We ran HSE06 on interstitial O near the interface of SiO2 on the polar faces of GaN (0.8 Å into the amorphous SiO2 from interface 1, the Ga face, (0001), of GaN against SiO2, bonded to 2 Ga + 1 Si at charge +1, bonded to 1 Ga + 1 Si at charge -2) (remark: one site in one model; a metastable level; the defect moves or rebonds away from this site; this method missed its lab check; includes rebonding) and found that its defect transition level above the valence band of GaN for charge -1 → -2, without lattice relaxation after the transition is 3.42 eV, its lattice relaxation energy following the vertical -1 → -2 transition is 1.50 eV, its defect transition level above the valence band of GaN for charge -2 → -1, without lattice relaxation after the transition is 0.75 eV, its lattice relaxation energy following the vertical -2 → -1 transition is 1.18 eV and its total mass-weighted displacement, -1/-2 is 14.6 amu^½ Å. We ran HSE06 on the F–Al complex (F$_\text{i}$–Al$_\text{Ga}$) in monoclinic IGZO (InGaZnO$_{4}$) (P2/m, #10) (ordered cation arrangement, net magnetization 1 μB (q = 0), 0 μB (q = -1)) and found that its acceptor level (0/1-) above E$_{v}$ is 0.99 eV and its acceptor level (0/1-) below E$_{c}$ is 2.03 eV. When a C atom (bonded to 3 F, and to Si of the surface) of intact adsorbed CF3 on bare C54-TiSi2(001) (coverage 0.64 per nm²) is calculated with RPBE ΔSCF on r2SCAN+rVV10 geometries (remark: not checked against measurements; the thin slab distorts; the surface is metastable, as it has a lower form), the shift in C 1s core ionisation energy (binding energy plus adsorbate-free surface work function) relative to carbon attached to 4 H in CH$_{4}$ gas is 3.24 eV. We ran r2SCAN on r2SCAN+rVV10 geometries on 2H-WS$_{2}$ (P63/mmc) substitutionally doped with technetium to 7.7×10²⁰ cm⁻³ (4.17% of the tungsten sites) (bulk, neutral dopants in a periodic supercell, pristine r2SCAN+rVV10 lattice constants, C2v site symmetry, SOC neglected) (remark: not checked against measurements; another form is close in energy, and other methods may prefer it; one dopant per cell can't show mixed charge states) and found that its host-band free-carrier count per dopant is 0.00. We ran r2SCAN on HSE06 geometries on substitutional Hg on the Si site (HgSi) in 4H-silicon carbide (P6$_{3}$mc, #186) (4H polytype, charge 0, spin 1, on the hexagonal site of Si, about Cs symmetry, nucleus: Si with 4 C at 1.84 to 1.88 Å, 1.84 Å from the atom with the most spin) and found that its local spin population from Voronoi analysis is -0.001 electrons. When the vacancy–Ga complex (VO–GaAl) in alpha-aluminum oxide (R-3c, #167) (spin state with total moment 0 μB for defect charge 0 and 1 μB for defect charge -1) is calculated with HISS (remark: such values missed their lab check), the E$_{abs}$ for electron photoemission to the conduction band from q = -1 (vertical) is 3.32 eV and the E$_{em}$ for hole capture at q = -1 (vertical, if radiative) is 6.13 eV. When Fe replacing Zn at the 180° (21-30) DW in wurtzite-phase ZnO (IDB* domain wall, kink-to-kink distance 2½ cells, step carried by the kinks already present, charge state q = +1, planar defect density of 1 per 89 Å² of wall) is calculated with r2SCAN on r2SCAN+rVV10 geometries (remark: not checked against measurements; uncorrected for its images' field, which can attract the wall), the trapping energy of the defect at the domain wall, positive if attractive is 0.078 eV and the defect energy offset between the two domains, magnitude is 0.001 eV. When an O vacancy close to the o-HfO$_{2}$(100)/a-SiO$_{2}$ heterointerface (0.3 Å into the orthorhombic HfO$_{2}$ layer from interface 2, coordinated by 2 Hf plus 1 Si) is calculated with HSE06 (remark: one site in one model), the net spin moment, q = -1 is 1 Bohr magnetons, the shortest Si–Hf separation across the vacancy, charge state -1 is 2.82 Å and the highest Hirshfeld atomic spin density, on Hf, q = -1 is 0.37 Bohr magnetons. When Ag at the Mo(110)/TiN(111) coincidence interface with N-terminated TiN (most energetically favourable site, 1 impurity atom per 0.98 nm², cell matching 14:13, misorientation 0.8°, strain on TiN 0.2%/-2.7%) is calculated with r²SCAN (remark: an idealized interface, with no sites tried inside the TiN), the shortest Ag-Mo distance from the solute is 2.72 Å, the shortest Ag-N distance from the solute is 3.75 Å, the Bader charge of the Ag solute is -0.63 e and the Voronoi volume of the Ag solute is 17.0 Å^3. When an interstitial N atom (N$_\text{i}$) in cubic gallium arsenide (in the q = -1 charge state) is calculated with r2SCAN + T-matrix (remark: not checked against measurements; the defect's scattering is probably a little low; a charged defect's resonance can depend on the cell's size; rough, as an atom is too loosely held to be harmonic), the lowest-lying phonon scattering resonance frequency, phase-shift derived, sharp or broad is 1.4 THz. When a Ga atom (bonded to 5 O at 1.82 to 1.96 Å) in a-In-Ga-O (cation ratio In:Ga = 1:5) (non-defective cell, melt-quench realization 5) is calculated with r²SCAN (remark: such values missed their lab check; a learned potential made the glass), the gallium-71 quadrupolar coupling C_Q is 17.1 MHz and the quadrupolar asymmetry is 0.75. When Mg on Si's site next to interstitial Li in alpha-quartz SiO2 (P3221) (charge +1, spin 1, about C2 symmetry, nucleus: Si with 4 O at 1.60 to 1.64 Å, 3.3 Å from the atom with the most spin, mean of 2 alike) is calculated with DD-PBE0 on HSE06 geometries (remark: the ground state is unsure), the local spin population from Voronoi analysis is -0.001 electrons. We ran r²SCAN on hexagonal GaN (P63mc) with F substituting for 6.25% of the N atoms (2.7×10²¹ cm⁻³) (periodic array of neutral dopants, at the undoped r2SCAN lattice, second-lowest competing form, site symmetry m) (remark: not checked against measurements) and found that its energy relative to the preferred form with site symmetry m is 0.19 eV, its average bond length around F is 2.182 Å, its shortest F nearest-neighbor distance is 1.879 Å, its largest distance from F to a nearest neighbor is 2.455 Å and its displacement of the F atom from its ideal lattice site is 0.85 Å. When the H–Mg complex (H$_\text{i}$–Mg$_\text{Ti}$) in anatase titanium dioxide (I4$_{1}$/amd, #141) (charge 0, spin 1/2, about Cs symmetry, nucleus: Mg with 6 O at 2.04 to 2.18 Å, part of the defect, 2.18 Å from the atom with the most spin) is calculated with r2SCAN on HSE06 geometries (remark: this charge is never the stable one; the isotropic part lacks core polarization), the isotropic hyperfine constant a(²⁵Mg) is 1.46 MHz and the ²⁵Mg axial hyperfine parameter b (A∥ = a + 2b) is -0.22 MHz. We ran PBEsol at r2SCAN's lattice on the H–vacancy complex (H$_\text{i}$–V$_\text{Sr}$) in tetragonal STO (Cs geometry, charge q = -1) (remark: the perfect host has unstable modes in r2SCAN) and found that its d(H–O) at the defect is 0.979 Å and its H···O distance from the defect H atom to the nearest acceptor it points toward is 2.581 Å. When the Mg–Ca complex (MgAl–CaAl) in wurtzite aluminum nitride (lowest-energy structure taken separately for each charge) is calculated with r²SCAN (remark: the spin is unsure; its two charges lie on unlike sites or axes; one charge would lose its carrier to a band; not checked against measurements), the donor level (1+/0) above E$_{v}$ is -0.07 eV, the pressure derivative of the (+1/0) level position above the valence-band maximum is -1 meV/GPa and the rate of change with pressure of E$_{C}$ − E$_{T}$ for the (+1/0) level is 43 meV/GPa. We ran r²SCAN on the vacancy–P complex (VTe–PTe) in zinc-blende cadmium telluride (charge +1, atom: Cd with 1 P at 2.46 Å and 2 Te at 2.82 Å, 2.5 Å from the defect) and found that its ground-state Bader charge of Cd is 0.56 e and its change in Cd Bader charge relative to the perfect crystal is -0.04 e. We ran r²SCAN on an O atom (bonded to 3 In and 1 Ga at 1.87 to 2.38 Å) in amorphous In-Ga oxide (In:Ga = 3:1) (defect-free, quenched sample 8) (remark: such values missed their lab check; a learned potential made the glass) and found that its NQCC C_Q for ¹⁷O is 4.35 MHz and its quadrupolar asymmetry is 0.22. When a parallel bilayer of CdI2-type PbBr2 in AbC AbC stacking (sites lettered from the bottom, anions in capitals) is calculated with optB86b-vdW (remark: not checked against measurements), the rigid-layer shear mode frequency is 13.3 cm^-1 and the rigid-layer LBM frequency is 22.1 cm^-1. We ran PBEsol on Ni3 adsorbed on clean wurtzite ZnO(10-10) (lowest total energy among the structures sampled, no cluster-surface reaction) (remark: the same calculation in r2SCAN+rVV10 missed its lab check; the intact adatom is only metastable; rests on an intact structure that is metastable against reacting with the surface; a cluster changed between flat and heaped in this method; the heaped form may be barely stable, or a saddle) and found that its cluster binding energy per atom vs. separated adatoms on the surface (positive = bound) is 0.82 eV and its energy cost of splitting off one atom as an isolated adatom is 1.47 eV. When Ta at the Σ9 (114)[1-10] symmetric tilt grain boundary in fcc Ir (substituting for Ir 0.9 Å from the boundary plane, one solute atom per 1.25 nm²) is calculated with r²SCAN (remark: this method missed its lab check), the E$_{seg}$ relative to a substitutional site in bulk Ir (negative if bound) is -0.58 eV. When a shorted capacitor of wurtzite Al0.75Y0.25N (0001) between W(110) electrodes (8 cation planes thick, ordered alloy with zigzag chains of the rarer cation, bcc W strained to fit the film, single domain, at the interface that the polarization points away from) is calculated with r2SCAN+rVV10 (remark: not checked against measurements; the electrode is strained by up to 5.4%; an interface reacted), the 2D density of N(film)···W(electrode) close contacts is 20.1 per nm², the minimum distance between N in the film and W in the electrode is 2.04 Å, the average N–W contact length (N in the film, W in the electrode) is 2.33 Å, the 2D density of Al(film)···W(electrode) close contacts is 20.1 per nm², the minimum distance between Al in the film and W in the electrode is 2.67 Å and the average Al–W contact length (Al in the film, W in the electrode) is 3.01 Å. When the W–C complex (WHf–CO) in baddeleyite-type hafnia (charge -2, spin 1, on the O site with 4 Hf at a mean 2.20 Å, about C1 symmetry, nucleus: Hf with 6 O at 2.08 to 2.30 Å and 1 C at 2.10 Å, 3.88 Å from the atom with the most spin) is calculated with HSE06 (remark: hardly checked against measurements for such a metal; the isotropic part lacks core polarization), the principal component of A(¹⁷⁷Hf) with the smallest absolute value is 10.1 MHz, the ¹⁷⁷Hf HFC principal value A$_{ii}$ (second largest in magnitude) is 10.7 MHz and the largest-magnitude principal value of the ¹⁷⁷Hf hyperfine tensor is 14.4 MHz. When vacancy-assisted K migration in orthorhombic iridium monosilicide (IrSi) (Pnma, #62) (Si-site species + V_Si pair, cell setting b < a < c, chemical-potential range cut off by elemental precipitation or spontaneous vacancies, stability against other compounds not imposed) is calculated with r²SCAN (remark: this method missed its lab check; the whole cell distorts, so it may depend on the cell's size; may not be converged with the cell's size; an upper bound; diffusion in real samples may be far faster), the activation energy of diffusion with equilibrium vacancies, Ir-rich is 2.30 eV and the activation energy of diffusion with equilibrium vacancies, Si-rich is 3.76 eV. We ran TASK on Pt on Si's site near the interface of SiO2 on Si(001) (model 3) (3.4 Å on the silicon side of interface no. 1) (remark: one site in one model; shallow levels aren't counted) and found that its stable charge state q for E$_{F}$ = E$_{V}$ (Si) is 0.00 e and its stable charge q with the Fermi energy at the bottom of the Si conduction band is -1 e. When the conversion of 5 gaseous MoO$_{2}$Cl$_{2}$, 11 gaseous Si$_{2}$Cl$_{6}$ and 10 gaseous H$_{2}$ into solid Mo$_{5}$Si$_{3}$, 19 gaseous SiCl$_{4}$ and 10 gaseous H$_{2}$O is calculated with ωB97M(2) with measured sublimation enthalpies and rev-vdW-DF2's formation energy of the solid (remark: the same calculation in ωB97M-V missed its lab check), the change in enthalpy on reaction, ΔH, at 298 K is -13.96 eV. We ran ωB97M-V/C-PCM//B3LYP-D4 on the aqueous cleavage of the Ge-Ge bond of GeH(GeH3)2-GeH3 (a cluster model of germanium) by NH2O⁻ (3 further explicit waters, etchant at 1 mol/L, direct path with no adduct) (remark: this method missed its lab check; the change with temperature is unreliable; ωB97M-V's barriers for Ge and SiGe are far above those from measured etch rates) and found that its log₁₀(k$_{TST}$/s⁻¹) per bond (80 °C, [etchant] = 1 M) is -7.5. We ran harmonic transition-state theory on RPBE//rev-vdW-DF2 on the loss of one H atom from adsorbed CH$_{3}$CHCH$_{2}$ to the N/Ti-terminated TiN(100) surface, leaving CH$_{2}$CHCH$_{2}$* and H* (remark: the reactant is unbound in this method, so this means little) and found that its 200 °C forward rate constant, log10(k/s⁻¹) is -0.4, its 300 °C forward rate constant, log10(k/s⁻¹) is 1.7 and its 400 °C forward rate constant, log10(k/s⁻¹) is 3.2. When AlH2I adsorbed on Al-terminated NiAl(100) is calculated with rev-vdW-DF2, the ΔZPE_ads is 0.05 eV, the net Bader charge of the adsorbate is -1.48 e, the adsorption-induced work function change at a coverage of one adsorbate per 1.0 nm² is 0.03 eV and the harmonic ν$_{max}$ of the adsorbate is 1420 cm^-1. We ran r2SCAN+rVV10 on O$_{2}$ adsorbed on the clean Nb(110) surface (coverage 0.81 per nm², reacted: split into 2 × O (on Nb), 1 O-O bond opened) and found that its ΔE$_{c}$,nl on adsorption (nonlocal dispersion term) is -0.16 eV. When the thermal ALD cycle MoCl$_{4}$ → purge → SiH$_{3}$CH$_{3}$ → purge for MoSi$_{2}$ on Si-terminated MoSi$_{2}$(112) of the tetragonal phase (doses: 10 Pa for 2 s then 100 Pa for 10 s, with 5 s purges) is calculated with a mean-field microkinetic model on optB88-vdW//rev-vdW-DF2 (worse than guessing on published processes) (remark: this model missed its lab check; some by-products' volatility is assumed; saturation is unsure, as dense layers rebuild the surface; no growth of MoSi2, with solid MoCl2 favoured; that may be false, as this functional puts deposition too far uphill), the net number of Mo atoms deposited per unit area per cycle at 100 °C is 0.00 atoms/nm² and the net number of Si atoms deposited per unit area per cycle at 100 °C is 0.00 atoms/nm². When the aqueous cleavage of the Hf-O bond of Hf(OH)3-OY(OH)2(H2O) (a cluster model of doped or mixed HfO2) by HF (3 further explicit waters, etchant at 1 mol/L, a path on which the metal first binds the new group) is calculated with PBE0-D3(BJ)/SMD//B3LYP-D4 (remark: this method missed its lab check; a structure keeps a stray imaginary mode; includes the metal's uptake of water; the metal may hold too few waters; forms with a further bridge, which can be much lower, were left out), the G$_{rel}$ of the intermediate after coordination of a new non-water ligand to the metal and before bond cleavage (25 °C, reference: separated reactants) is -128.1 kJ mol⁻¹.